When rhombohedral NiCoGe4 [R-3m] is calculated with DFT (PBEsol), the ΔH_f is -0.2 eV atom⁻¹.
We ran DFT (PBEsol) on monoclinic Mo2AsPO [P2/m] (1/1 SL) and found that its ΔH_f is -0.6 eV atom⁻¹.